First-principles data

2H-tungsten(IV) selenide (space group P6_3/mmc), complex formed by a W vacancy defect and a H interstitial, 2H stacking, cell parameters taken from experiment, defect charge -1 by r2SCAN (remark: the ground state's spin is unsure) => Q_Se (Bader, single atom at r = 2.3 Å from the defect centre) -0.50 e, average partial charge from Bader analysis of 3 selenium atoms 2.4 Å away from the defect center -0.50 e, average partial charge from Bader analysis of 2 tungsten atoms 2.5 Å away from the defect center 1.20 e, average partial charge from Bader analysis of 4 selenium atoms 3.4 Å away from the defect center -0.51 e, average partial charge from Bader analysis of 2 tungsten atoms 3.4 Å away from the defect center 1.17 e, average partial charge from Bader analysis of 2 tungsten atoms 4.2 Å away from the defect center 1.17 e